{"formula": "Ag2Rh2Pt5", "sg": "#44", "xc": "mBEEF", "formation energy [eV per atom]": 0.11}
{"formula": "CrPd3Cu3", "case": "thin (0001)-oriented layer, about 11 Å thick (on the ordered crystal's own axes), with Ti for the outermost Cr", "xc": "r²SCAN", "DOS near E_F (about ±0.2 eV) [states/eV per atom]": 0.562, "near-E_F spin polarization [%]": 4.63, "largest local spin magnetic moment μ_spin [μB]": 3.447}
{"formula": "InGa3TeSe3", "sg": "#1", "case": "neutral Se-on-Te antisite (Se_Te) (site 1 of 2), 32-atom cell, from the pure elements", "xc": "r2SCAN+D3(BJ)-ATM+SOC", "remark": "doubtful: it includes the strain energy of another functional's geometry", "ΔE_f [eV]": -0.54}
{"formula": "SnPO3F", "sg": "#14", "xc": "rVV10", "computed E_gap [eV]": 3.11}
{"formula": "CrPd2Ag", "sg": "#123", "xc": "HISS", "computed E_gap [eV]": 0.00}
{"formula": "Mg6CoSn2", "sg": "#189", "case": "neutral Sn-on-Mg antisite (Sn_Mg) (13-fold site), 27-atom cell", "xc": "HSE06", "remark": "doubtful", "total magnetization of the cell [μB]": 3.344}
{"formula": "La3Si2N3O4", "sg": "#119", "case": "neutral La-site vacancy (V_La) (12-fold site), 60-atom cell, from the pure elements", "xc": "r²SCAN", "ΔE_f [eV]": 8.48}
{"formula": "Rh2In2Sn", "sg": "P4/mbm", "case": "(101) surface, 11.4 Å film", "xc": "LDA", "WF [eV]": 4.51}
{"formula": "Mg5S4Te", "sg": "I4/m", "xc": "r²SCAN", "hole effective mass m_h* harmonically averaged over directions [m0]": 0.879}
{"formula": "In2AlP3", "sg": "C2221", "xc": "HSE12s+SOC", "computed largest spacing between adjacent energy levels near the Fermi level [eV]": 2.213, "computed E_LUMO − E_HOMO [eV]": 2.213}
{"formula": "EuVO4", "case": "thin (001)-oriented layer, about 11 Å thick, with Se for the outermost O", "xc": "PBEsol", "average nearest-neighbor distance [Å]": 1.948, "thickness between the outermost atoms [Å]": 11.70, "distance from a substituted site to the nearest host atom in the film [Å]": 2.463}
{"formula": "Mg2ZnO3", "sg": "#40", "case": "(010) face, 7.9 Å film", "xc": "r²SCAN", "ionization energy [eV]": 5.98}
{"formula": "Ta2NbRu2Cu", "sg": "P4mm", "xc": "r²SCAN", "formation energy [eV per atom]": -0.17}
{"formula": "ZnGaBi", "sg": "F-43m", "case": "neutral N interstitial, 24-atom cell, from the pure elements", "xc": "r²SCAN", "remark": "doubtful", "ΔE_f [eV]": 1.09}
{"formula": "La2ZnIn", "sg": "#123", "case": "(110) face, 5.3 Å film", "xc": "HSE06", "computed E_gap [eV]": 0.00}
{"formula": "Zr2TiN", "sg": "#71", "case": "(010) face, 4.1 Å film", "xc": "HSE06", "DOS near E_F (about ±0.2 eV) [states/eV per atom]": 0.482}
{"formula": "AgSnCrSe3", "sg": "#63", "case": "(010) face, 14.4 Å film", "xc": "r²SCAN", "DOS near E_F (about ±0.2 eV) [states/eV per atom]": 0.103, "near-E_F spin polarization [%]": 82.79, "largest local spin magnetic moment μ_spin [μB]": 3.072}
{"formula": "Fe2P-type Pt2Ge", "case": "Pd substituting for Pt (Pd_Pt) (10-fold site), 16.7% Pd", "xc": "PBEsol", "a-axis length [Å]": 6.751, "lattice parameter c [Å]": 3.461, "average distance from the impurity site to the 10 nearest atoms [Å]": 2.710, "relative variation of the volume per atom [%]": -0.784}
{"formula": "Sr4Te3", "sg": "#12", "xc": "PBEsol", "computed E_gap [eV]": 0.00}
{"formula": "Ni4Al", "sg": "Imma", "case": "(001) surface, 11.9 Å film", "xc": "optPBE-vdW", "remark": "doubtful: it includes the strain energy of another functional's geometry", "γ_surf [J m-2]": 2.06}
{"formula": "CaSb2F12", "sg": "#5", "case": "isolated sheet, 2 layers", "xc": "LDA", "remark": "doubtful", "hole effective mass m_h* harmonically averaged over directions [m0]": 4.925}
{"formula": "LaCO", "sg": "#12", "case": "(010) face, 7.9 Å film", "xc": "HSE06@PBE", "computed E_gap [eV]": 4.48}
{"formula": "TaRh6Pt5", "sg": "#65", "case": "Ag substituting for Pt (Ag_Pt) (site 2 of 3), 1 in 15", "xc": "PBEsol", "DOS near E_F (about ±0.4 eV) [states/eV per atom]": 1.135}
{"formula": "InAlBP3", "sg": "Cm", "xc": "LDA", "computed E_gap [eV]": 0.57}
{"formula": "SnGe", "sg": "#160", "case": "Ga substituting for Sn (Ga_Sn) (site 1 of 4), 1 in 16", "xc": "PBEsol", "DOS near E_F (about ±0.4 eV) [states/eV per atom]": 0.142}
{"formula": "MnCo3Ni3", "sg": "#176", "xc": "MEAM (force field)", "Hill shear modulus [GPa]": 83.77, "E_VRH [GPa]": 219.5, "C11 [GPa]": 316.7, "C12 [GPa]": 145.6, "C13 [GPa]": 124.1, "C33 [GPa]": 315.5}
{"formula": "HfZrCGe", "sg": "#187", "xc": "PBEsol", "DOS near E_F (about ±0.4 eV) [states/eV per atom]": 0.349}
{"formula": "stillwellite-type LaBSiO5", "sg": "#144", "case": "neutral O-site vacancy (V_O) (site 1 of 5), 24-atom cell", "xc": "PBEsol", "computed largest spacing between adjacent energy levels near the Fermi level [eV]": 3.161, "computed E_LUMO − E_HOMO [eV]": 3.161}
{"formula": "ScInS2", "sg": "#166", "case": "(11-20) face, 5.5 Å film", "xc": "HSE06", "ionization energy [eV]": 4.62}
{"formula": "Hf2CoSn", "sg": "P21/m", "case": "(010) surface, 3.6 Å film", "xc": "PBEsol", "computed E_gap [eV]": 0.00}
{"formula": "Mg3Ir2PtIn3", "sg": "#189", "case": "neutral Mg-site vacancy (V_Mg), 27-atom cell", "xc": "PBEsol", "DOS near E_F (about ±0.4 eV) [states/eV per atom]": 0.448}
{"formula": "Ir2PdSn4", "sg": "#166", "case": "Cd substituting for Sn (Cd_Sn) (6-fold site), 1 in 16", "xc": "PBEsol", "DOS near E_F (about ±0.4 eV) [states/eV per atom]": 0.440}